First-principles data

* tantalum disilicide (P6222), slip by 1/3[11-20] on the (0001) plane, glide plane in the 2.19 Å interlayer gap: DFT-r2SCAN (remark: not checked against measurements) unstable stacking fault energy γ_usf with relaxation only normal to the slip plane 2248 mJ/m², fraction of the full slip at which the generalized stacking fault energy peaks, relaxed only along the normal 0.25, theoretical shear strength from the maximum slope of the γ-surface slip path, with relaxation only perpendicular to the slip plane 27.13 GPa
* beryllia (P63mc), slip by 1/3[2-1-10] on the (0001) plane, cut between bilayers, i.e. shuffle set: LDA on r²SCAN geometries (remark: not checked against measurements) γus (normal and lateral relaxation) 2648 mJ/m²
* CoSi2 (Fm-3m), slip by 1/2[1-10] on (111), between atomic planes 1.53 Å apart: DFT-r2SCAN (remark: not checked against measurements) γus (normal and lateral relaxation) 1620 mJ/m², u_max/u_slip on the γ-line, relaxed both normal to the plane and sideways 0.5
* GaN (P63mc), slip by 1/3[-12-10] on (10-10), between atomic planes 1.84 Å apart, with 2×10²⁰ free holes per cm³: LDA on r²SCAN geometries (remark: not checked against measurements) unstable stacking fault energy γ_usf with relaxation only normal to the slip plane 2493 mJ/m²
* osmium (P63/mmc), slip by 1/3[1-100] on the (0001) plane, 3% out-of-plane compression, with work against the resulting constant stress counted in the energy: DFT-r2SCAN (remark: not checked against measurements) unstable stacking fault energy γ_usf with relaxation only normal to the slip plane 1702 mJ/m², fraction of the full slip at which the generalized stacking fault energy peaks, relaxed only along the normal 0.56, theoretical shear strength from the maximum slope of the γ-surface slip path, with relaxation only perpendicular to the slip plane 31.21 GPa, generalized stacking fault energy (GSFE) at the end of the slip path, relaxed only normal to the fault plane 1046 mJ/m²
* nickel monoaluminide (Pm-3m), slip by 1/2[1-11] on the (110) plane: RPBE on r²SCAN geometries (remark: not checked against measurements) unstable stacking fault energy γ_usf with relaxation only normal to the slip plane 778 mJ/m², generalized stacking fault energy (GSFE) at the end of the slip path, relaxed only normal to the fault plane 690 mJ/m²
* TiRu (Pm-3m), slip along [001] on the (110) plane: PBEsol on r²SCAN geometries (remark: not checked against measurements) unstable stacking fault energy γ_usf with relaxation only normal to the slip plane 2182 mJ/m²
* rhodium aluminide (Pm-3m), slip by 1/2[11-1] on the (112) plane: PBEsol on r²SCAN geometries (remark: not checked against measurements; the energy rises all the way to the end) unstable stacking fault energy γ_usf with relaxation only normal to the slip plane 1514 mJ/m²
* aluminium oxide (R-3c), slip by 1/3[11-20] on the (0001) plane, glide plane in the 0.48 Å interlayer gap: PBEsol on r²SCAN geometries (remark: not checked against measurements) unstable stacking fault energy γ_usf with relaxation only normal to the slip plane 3891 mJ/m²
* aluminium (Fm-3m), slip by 1/2[1-10] on the (110) plane: PBEsol on r²SCAN geometries (remark: not checked against measurements) unstable stacking fault energy γ_usf with relaxation only normal to the slip plane 499 mJ/m²
* GeO2 (P42/mnm), slip by [001] on (110), between atomic planes 0.70 Å apart: LDA on r²SCAN geometries (remark: not checked against measurements) unstable stacking fault energy γ_usf with relaxation only normal to the slip plane 2286 mJ/m²
* aluminium arsenide (F-43m), slip by 1/6[11-2] on the (111) plane, glide set, n-type, free carriers 2×10²⁰ /cm³: PBEsol on r²SCAN geometries (remark: not checked against measurements) unstable stacking fault energy γ_usf with relaxation only normal to the slip plane 1294 mJ/m², generalized stacking fault energy (GSFE) at the end of the slip path, relaxed only normal to the fault plane 23.7 mJ/m²
* carbon (Fd-3m), slip by 1/6[11-2] on the (111) plane, glide set, n-type, free carriers 10×10²⁰ /cm³: HSE06 on r²SCAN geometries (remark: not checked against measurements) unstable stacking fault energy γ_usf with relaxation only normal to the slip plane 5451 mJ/m², generalized stacking fault energy (GSFE) at the end of the slip path, relaxed only normal to the fault plane 357 mJ/m²
* niobium(IV) carbide (Fm-3m), slip by 1/2[1-10] on the (111) plane: PBEsol on r²SCAN geometries (remark: not checked against measurements) unstable stacking fault energy γ_usf with relaxation only normal to the slip plane 2707 mJ/m²
* cadmium(II) sulfide (P63mc), slip by 1/3[1-100] on the (0001) plane, glide-type plane, not shuffle: DFT-r2SCAN (remark: not checked against measurements) unstable stacking fault energy γ_usf with relaxation only normal to the slip plane 626 mJ/m², fraction of the full slip at which the generalized stacking fault energy peaks, relaxed only along the normal 0.5, theoretical shear strength from the maximum slope of the γ-surface slip path, with relaxation only perpendicular to the slip plane 8.63 GPa, generalized stacking fault energy (GSFE) at the end of the slip path, relaxed only normal to the fault plane 15.2 mJ/m²
* boron nitride (F-43m), slip by 1/2[1-10] on the (111) plane, glide-type plane, not shuffle: PBEsol on r²SCAN geometries (remark: not checked against measurements; the true top may lie between two points) γus (normal and lateral relaxation) 3596 mJ/m²
* carborundum (P63mc), slip by 1/3[1-100] on the (0001) plane, glide set of the 6H polytype, with 10×10²⁰ conduction electrons per cubic centimetre: LDA on r²SCAN geometries (remark: not checked against measurements) unstable stacking fault energy γ_usf with relaxation only normal to the slip plane 3017 mJ/m², generalized stacking fault energy (GSFE) at the end of the slip path, relaxed only normal to the fault plane -22.2 mJ/m²
* BeCu (Pm-3m), slip by 1/2[11-1] on the (112) plane: DFT-r2SCAN (remark: not checked against measurements) unstable stacking fault energy γ_usf with relaxation only normal to the slip plane 846 mJ/m², fraction of the full slip at which the generalized stacking fault energy peaks, relaxed only along the normal 0.52, theoretical shear strength from the maximum slope of the γ-surface slip path, with relaxation only perpendicular to the slip plane 11.43 GPa, generalized stacking fault energy (GSFE) at the end of the slip path, relaxed only normal to the fault plane 353 mJ/m²
* zinc metal (P63/mmc), slip by 1/3[-1-123] on the (11-22) plane: RPBE on r²SCAN geometries (remark: not checked against measurements) γus (normal and lateral relaxation) 363 mJ/m²
* cobalt monoaluminide (Pm-3m), slip by 1/2[1-11] on the (110) plane, 2% in-plane biaxial tension (strain): LDA on r²SCAN geometries (remark: not checked against measurements) unstable stacking fault energy γ_usf with relaxation only normal to the slip plane 1486 mJ/m², generalized stacking fault energy (GSFE) at the end of the slip path, relaxed only normal to the fault plane 1458 mJ/m²
* iridium monosilicide (Pnma), slip along [010] on the (001) plane, glide-plane interlayer distance 0.80 Å, b the shortest and c the longest cell axis: DFT-r2SCAN (remark: not checked against measurements) unstable stacking fault energy γ_usf with relaxation only normal to the slip plane 2899 mJ/m², fraction of the full slip at which the generalized stacking fault energy peaks, relaxed only along the normal 0.5, theoretical shear strength from the maximum slope of the γ-surface slip path, with relaxation only perpendicular to the slip plane 30.45 GPa
* titanium mononitride (Fm-3m), slip by 1/2[1-10] on the (110) plane, 2% in-plane biaxial tension (strain): DFT-r2SCAN (remark: not checked against measurements) unstable stacking fault energy γ_usf with relaxation only normal to the slip plane 1304 mJ/m², fraction of the full slip at which the generalized stacking fault energy peaks, relaxed only along the normal 0.42, theoretical shear strength from the maximum slope of the γ-surface slip path, with relaxation only perpendicular to the slip plane 21.97 GPa
* titanium monosilicide (Pnma), slip along [010] on the (101) plane, slip between neighbouring atomic layers 1.02 Å apart, cell setting with b < c < a: LDA on r²SCAN geometries (remark: not checked against measurements) γus (normal and lateral relaxation) 2079 mJ/m²
* zirconium mononitride (Fm-3m), slip by 1/2[1-10] on the (110) plane: PBEsol on r²SCAN geometries (remark: not checked against measurements) unstable stacking fault energy γ_usf with relaxation only normal to the slip plane 1522 mJ/m²
* boron monoarsenide (F-43m), slip by 1/2[1-10] on the (110) plane: HSE06 on r²SCAN geometries (remark: not checked against measurements) unstable stacking fault energy γ_usf with relaxation only normal to the slip plane 4138 mJ/m²
* zinc(II) selenide (F-43m), slip by 1/2[1-10] on the (111) plane, shuffle-type slip, interplanar direction compressed by 3%, energy counted with the work against the fixed normal stress: DFT-r2SCAN (remark: not checked against measurements) γus (normal and lateral relaxation) 716 mJ/m², u_max/u_slip on the γ-line, relaxed both normal to the plane and sideways 0.5
* indium(III) arsenide (F-43m), slip by 1/2[1-10] on the (111) plane, glide-type plane, not shuffle: PBEsol on r²SCAN geometries (remark: not checked against measurements) unstable stacking fault energy γ_usf with relaxation only normal to the slip plane 2672 mJ/m²
* titanium disilicide (Fddd), slip by 1/2[1-10] on the (001) plane, glide-plane interlayer distance 2.13 Å, b the shortest and c the longest cell axis: PBEsol on r²SCAN geometries (remark: not checked against measurements) γus (normal and lateral relaxation) 1293 mJ/m²
* aluminium phosphide (F-43m), slip by 1/6[11-2] on the (111) plane, glide-type plane, not shuffle: PBEsol on r²SCAN geometries (remark: not checked against measurements) unstable stacking fault energy γ_usf with relaxation only normal to the slip plane 1424 mJ/m², generalized stacking fault energy (GSFE) at the end of the slip path, relaxed only normal to the fault plane 11.1 mJ/m²
* zinc telluride (F-43m), slip by 1/2[1-10] on the (111) plane, shuffle plane, 3% tension along the slip-plane normal, work done against that constant stress included: DFT-r2SCAN (remark: not checked against measurements) unstable stacking fault energy γ_usf with relaxation only normal to the slip plane 735 mJ/m², fraction of the full slip at which the generalized stacking fault energy peaks, relaxed only along the normal 0.5, theoretical shear strength from the maximum slope of the γ-surface slip path, with relaxation only perpendicular to the slip plane 5.73 GPa
* hafnium metal (P63/mmc), slip by 1/3[-12-10] on the (10-10) plane, ε∥ = −2% (biaxial, in-plane, tension positive): DFT-r2SCAN (remark: not checked against measurements) unstable stacking fault energy γ_usf with relaxation only normal to the slip plane 284 mJ/m², fraction of the full slip at which the generalized stacking fault energy peaks, relaxed only along the normal 0.33, theoretical shear strength from the maximum slope of the γ-surface slip path, with relaxation only perpendicular to the slip plane 3.81 GPa
* elemental silicon (P63/mmc), slip along [0001] on the (10-10) plane, glide plane in the 2.21 Å interlayer gap: PBEsol on r²SCAN geometries (remark: not checked against measurements) unstable stacking fault energy γ_usf with relaxation only normal to the slip plane 1211 mJ/m²